Simulation summary

a-Hf-Te-O (cation ratio Hf:Te = 65:35) / r2SCAN with HSE06's shift (remark: a learned potential made the glass) / calculated Tauc band gap: 4.04 eV / refractive index n at λ = 633 nm: 2.106
amorphous tantalum aluminum hafnium oxide (Al/(Ta+Al+Hf) = 0.34, Hf/(Ta+Al+Hf) = 0.1) / r2SCAN with HSE06's shift (remark: a learned potential made the glass) / calculated Tauc band gap: 4.80 eV / refractive index n at λ = 633 nm: 1.978
amorphous lanthanum aluminum hafnium zirconium oxide (Al/(La+Al+Hf+Zr) = 0.24, Hf/(La+Al+Hf+Zr) = 0.06, Zr/(La+Al+Hf+Zr) = 0.06) / r2SCAN with HSE06's shift (remark: a learned potential made the glass) / calculated Tauc band gap: 5.28 eV / refractive index n at λ = 633 nm: 2.008
a-Se-As-Ge-Te (20 at.% As, 17 at.% Ge and 6 at.% Te, balance Se) / r2SCAN with HSE06's shift (remark: a learned potential made the glass; this method failed a lab check: Tauc gap, between like materials) / calculated Tauc band gap: 1.56 eV
amorphous Ge32S36Se32 / r2SCAN with HSE06's shift (remark: a learned potential made the glass; this method failed a lab check: Tauc gap, between like materials) / calculated Tauc band gap: 1.88 eV
a-Sb-Se-Ge-Te (34 at.% Se, 13 at.% Ge and 11 at.% Te, balance Sb) / r2SCAN with HSE06's shift (remark: a learned potential made the glass; this method failed a lab check: Tauc gap, between like materials) / calculated Tauc band gap: 0.592 eV
a-LaScHfON (15.3 at.% La, 13.3 at.% Sc, 10.6 at.% Hf, 54.1 at.% O and 6.7 at.% N) / r2SCAN with HSE06's shift (remark: a learned potential made the glass) / calculated Tauc band gap: 3.98 eV / refractive index n at λ = 633 nm: 2.137
amorphous germanium silicon lanthanum oxide (Si/(Ge+Si+La) = 0.27, La/(Ge+Si+La) = 0.05) / r2SCAN with HSE06's shift (remark: a learned potential made the glass) / calculated Tauc band gap: 5.13 eV / refractive index n at λ = 633 nm: 1.614
amorphous Hf81Al8Te11 oxide / r2SCAN with HSE06's shift (remark: a learned potential made the glass) / calculated Tauc band gap: 4.52 eV / refractive index n at λ = 633 nm: 2.095
amorphous aluminum zirconium oxide (Al$_{0.85}$Zr$_{0.15}$O$_{1.575}$) / r2SCAN with HSE06's shift (remark: a learned potential made the glass) / calculated Tauc band gap: 5.57 eV / refractive index n at λ = 633 nm: 1.789
amorphous Hf58Sc23Al19 oxide / r2SCAN with HSE06's shift (remark: a learned potential made the glass) / calculated Tauc band gap: 5.52 eV / refractive index n at λ = 633 nm: 2.024
amorphous Ta77Ge23 oxide / r2SCAN with HSE06's shift (remark: a learned potential made the glass) / calculated Tauc band gap: 4.72 eV / refractive index n at λ = 633 nm: 2.016
amorphous Ge22Sb16Ga8Se54 / r2SCAN with HSE06's shift (remark: a learned potential made the glass; this method failed a lab check: Tauc gap, between like materials) / calculated Tauc band gap: 1.12 eV
a-Se-Ge-Si (29 at.% Ge and 19 at.% Si, balance Se) / r2SCAN with HSE06's shift (remark: a learned potential made the glass; this method failed a lab check: Tauc gap, between like materials) / calculated Tauc band gap: 1.13 eV
amorphous hafnium lutetium zirconium oxide (Lu/(Hf+Lu+Zr) = 0.34, Zr/(Hf+Lu+Zr) = 0.31) / r2SCAN with HSE06's shift (remark: a learned potential made the glass) / calculated Tauc band gap: 5.22 eV / refractive index n at λ = 633 nm: 2.092
a-Se-Ge-Sb (31 at.% Ge and 7 at.% Sb, balance Se) / r2SCAN with HSE06's shift (remark: a learned potential made the glass; this method failed a lab check: Tauc gap, between like materials) / calculated Tauc band gap: 1.52 eV
amorphous silicon yttrium oxide (Y/(Si+Y) = 0.25) / r2SCAN with HSE06's shift (remark: a learned potential made the glass) / calculated Tauc band gap: 6.59 eV / refractive index n at λ = 633 nm: 1.611
a-Ga-Se-S-Sb (29 at.% Se, 24 at.% S and 18 at.% Sb, balance Ga) / r2SCAN with HSE06's shift (remark: a learned potential made the glass; this method failed a lab check: Tauc gap, between like materials) / calculated Tauc band gap: 1.27 eV
amorphous tantalum yttrium silicon oxide (Y/(Ta+Y+Si) = 0.35, Si/(Ta+Y+Si) = 0.06) / r2SCAN with HSE06's shift (remark: a learned potential made the glass) / calculated Tauc band gap: 4.89 eV / refractive index n at λ = 633 nm: 2.033
a-Hf-Si-O (cation ratio Hf:Si = 67:33) / r2SCAN with HSE06's shift (remark: a learned potential made the glass) / calculated Tauc band gap: 5.76 eV / refractive index n at λ = 633 nm: 1.886
amorphous hafnium tantalum oxide (Ta/(Hf+Ta) = 0.39) / r2SCAN with HSE06's shift (remark: a learned potential made the glass) / calculated Tauc band gap: 4.93 eV / refractive index n at λ = 633 nm: 2.122
amorphous hafnium aluminum silicon yttrium oxide (Al/(Hf+Al+Si+Y) = 0.17, Si/(Hf+Al+Si+Y) = 0.08, Y/(Hf+Al+Si+Y) = 0.07) / r2SCAN with HSE06's shift (remark: a learned potential made the glass) / calculated Tauc band gap: 5.77 eV / refractive index n at λ = 633 nm: 1.960
a-HfLaON (24.4 at.% Hf, 16.2 at.% La, 32.1 at.% O and 27.3 at.% N) / r2SCAN with HSE06's shift (remark: a learned potential made the glass) / calculated Tauc band gap: 3.22 eV / refractive index n at λ = 633 nm: 2.382
amorphous titanium lanthanum bismuth oxide (La/(Ti+La+Bi) = 0.18, Bi/(Ti+La+Bi) = 0.11) / r2SCAN with HSE06's shift (remark: a learned potential made the glass) / calculated Tauc band gap: 3.90 eV / refractive index n at λ = 633 nm: 2.348
a-Hf-Zr-Si-O (cation ratio Hf:Zr:Si = 41:35:24) / r2SCAN with HSE06's shift (remark: a learned potential made the glass) / calculated Tauc band gap: 5.41 eV / refractive index n at λ = 633 nm: 1.992
amorphous titanium tantalum aluminum oxide (Ta/(Ti+Ta+Al) = 0.3, Al/(Ti+Ta+Al) = 0.18) / r2SCAN with HSE06's shift (remark: a learned potential made the glass) / calculated Tauc band gap: 4.13 eV / refractive index n at λ = 633 nm: 2.191
amorphous hafnium magnesium oxide (Mg/(Hf+Mg) = 0.5) / r2SCAN with HSE06's shift (remark: a learned potential made the glass) / calculated Tauc band gap: 5.56 eV / refractive index n at λ = 633 nm: 1.929
amorphous Si78Mg22 oxynitride with 43% N / r2SCAN with HSE06's shift (remark: a learned potential made the glass) / calculated Tauc band gap: 5.29 eV / refractive index n at λ = 633 nm: 1.773
a-ITZO (Sn:Zn:In = 52:33:15) / r2SCAN with HSE06's shift (remark: a learned potential made the glass) / calculated Tauc band gap: 2.11 eV / refractive index n at λ = 633 nm: 2.087
a-Se-Te-Ge-Si (24 at.% Te, 20 at.% Ge and 14 at.% Si, balance Se) / r2SCAN with HSE06's shift (remark: a learned potential made the glass; this method failed a lab check: Tauc gap, between like materials) / calculated Tauc band gap: 1.04 eV
amorphous silicon zinc oxide (Zn/(Si+Zn) = 0.28) / r2SCAN with HSE06's shift (remark: a learned potential made the glass) / calculated Tauc band gap: 4.88 eV / refractive index n at λ = 633 nm: 1.538
amorphous Zr46La21Lu17Ba16 oxide / r2SCAN with HSE06's shift (remark: a learned potential made the glass) / calculated Tauc band gap: 5.20 eV / refractive index n at λ = 633 nm: 2.056